Calculated properties

Q: What does GGA-PBEsol give for CoHf₂ (space group P-3m1)?
A: The DOS within ~0.2 eV of EF is 1.165 states/eV per atom.

Task: estimate the DFT-LDA result for HfTiNbN3 (space group I4mm) (at 4.5 GPa).
Answer: DOS within ~0.2 eV of EF 0.335 states/eV per atom

Task: estimate the DFT-LDA result for IrNiCu (space group I4mm) (at 10 GPa).
Answer: DOS within ~0.2 eV of EF 1.182 states/eV per atom and average band velocity magnitude at EF 2.879 10⁵ m/s

Q: What does HSE06 hybrid DFT give for CuMo₂ (space group I4/mmm)?
A: The DOS within ~0.2 eV of EF is 0.800 states/eV per atom and the average band velocity magnitude at EF is 3.657 10⁵ m/s.

Q: What does rSCAN give for V₂WTa₂C₅ (space group P3m1)?
A: The DOS within ~0.2 eV of EF is 0.754 states/eV per atom.

Q: What does r2SCAN meta-GGA give for TaIrRhZn (space group I-4m2)?
A: The DOS within ~0.2 eV of EF is 0.271 states/eV per atom, the average band velocity magnitude at EF is 7.453 10⁵ m/s, the ħω_p (directional average) is 5.290 eV, the unscreened plasma energy in the basal plane is 2.705 eV, the intraband plasma energy for polarisation parallel to the c axis is 8.326 eV and the direction-averaged ρλ is 13.69 10⁻¹⁶ Ω m².

Q: What does DFT-LDA give for Cu₂VZrGe₄ (space group P4mm) (on the lattice of NbVCu2Ge4)?
A: The DOS within ~0.2 eV of EF is 0.277 states/eV per atom.

Q: What does DFT-LDA give for Si₇C (space group P-4m2) (-2.4% biaxial strain in the (110) plane)?
A: The DOS within ~0.2 eV of EF is 0.064 states/eV per atom, the E_strain is 12.71 meV/atom and the direction-averaged in-plane stress σip (positive for tension) is -5.063 GPa.

Task: estimate the r2SCAN meta-GGA result for AgPt₂Mo (space group P4/mmm).
Answer: DOS within ~0.2 eV of EF 0.530 states/eV per atom and average band velocity magnitude at EF 5.445 10⁵ m/s

Q: What does GGA-PBEsol give for beta1-AlCu₃ (space group Fm-3m) (+2% biaxial strain in the (111) plane, other dimensions held)?
A: The DOS within ~0.2 eV of EF is 0.273 states/eV per atom, the average band velocity magnitude at EF is 11.61 10⁵ m/s, the E_strain is 10.76 meV/atom and the direction-averaged in-plane stress σip (positive for tension) is 6.896 GPa.

Q: What does r²SCAN+SOC give for TaNb3C2P2 (space group P3m1)?
A: The DOS within ~0.2 eV of EF is 0.327 states/eV per atom.

Q: What does HSE06 hybrid DFT give for Au₂VZr₅ (space group P-4m2) (remark: not the ground state)?
A: The DOS within ~0.2 eV of EF is 0.494 states/eV per atom, the spin polarization near the Fermi level is -8.57 % and the largest local magnetic moment (spin contribution) is 2.490 μB.

Q: What does GGA-PBEsol give for W₂TiTa (space group Imm2)?
A: The DOS within ~0.2 eV of EF is 0.897 states/eV per atom, the average band velocity magnitude at EF is 4.293 10⁵ m/s, the shear modulus (VRH average) is 81.64 GPa, the Young's modulus (Voigt–Reuss–Hill average) is 218.7 GPa, the ħω_p (directional average) is 5.996 eV and the direction-averaged ρλ is 7.238 10⁻¹⁶ Ω m².

Task: estimate the DFT-LDA result for LaPt3Al2 (space group P6/mmm) (+4.5% shear strain between [0001] and [11-20]).
Answer: DOS within ~0.2 eV of EF 0.332 states/eV per atom

Task: estimate the DFT-LDA result for SrRhAl4Si2 (space group P4/mmm).
Answer: DOS within ~0.2 eV of EF 0.226 states/eV per atom

Task: estimate the HSE06 hybrid DFT result for Al₂CuTi₃ (space group P3m1).
Answer: DOS within ~0.2 eV of EF 0.789 states/eV per atom

Task: estimate the rVV10 result for VS2 (space group R3m) (-1.2% uniaxial strain along [1-100]).
Answer: DOS within ~0.2 eV of EF 0.477 states/eV per atom, average band velocity magnitude at EF 1.612 10⁵ m/s, spin polarization near the Fermi level -59.94 %, largest local magnetic moment (spin contribution) 0.776 μB, E_strain 1.129 meV/atom and uniaxial normal stress (compression negative) -1.795 GPa

Q: What does DFT-LDA give for zirconium disilicide (space group Cmmm)?
A: The DOS within ~0.2 eV of EF is 0.331 states/eV per atom.

Q: What does GGA-PBEsol give for ordered Ba₁.₅Sr₀.₅N₂I (space group P1)?
A: The DOS within ~0.2 eV of EF is 0.459 states/eV per atom.

Q: What does LDA (VWN) give for Ga₄CuAg (space group P4/mmm)?
A: The DOS within ~0.2 eV of EF is 0.290 states/eV per atom.

Task: estimate the r2SCAN meta-GGA result for hcp iron (+2.25% shear strain between [0001] and [1-100]).
Answer: DOS within ~0.2 eV of EF 1.155 states/eV per atom, average band velocity magnitude at EF 3.795 10⁵ m/s, E_strain 2.833 meV/atom and shearing stress 4.104 GPa

Q: What does HSE12s give for Sn₂AgNi₂Pd (space group Cmmm) (+2.4% biaxial strain in the (100) plane, other dimensions held)?
A: The DOS within ~0.2 eV of EF is 0.371 states/eV per atom, the E_strain is 14.99 meV/atom and the direction-averaged in-plane stress σip (positive for tension) is 5.121 GPa.

Q: What does DFT-LDA give for ordered TaW₀.₅Mo₀.₅ (space group Fm-3m) (remark: doubtful)?
A: The DOS within ~0.2 eV of EF is 0.631 states/eV per atom and the average band velocity magnitude at EF is 7.441 10⁵ m/s.

Q: What does TM give for TaIr2Cu (space group I4/mmm)?
A: The DOS within ~0.2 eV of EF is 0.516 states/eV per atom and the average band velocity magnitude at EF is 5.350 10⁵ m/s.